Zr₄Co₂N (Fd-3m), (111) face by RPBE => adsorption energy of O by RPBE -2.533 eV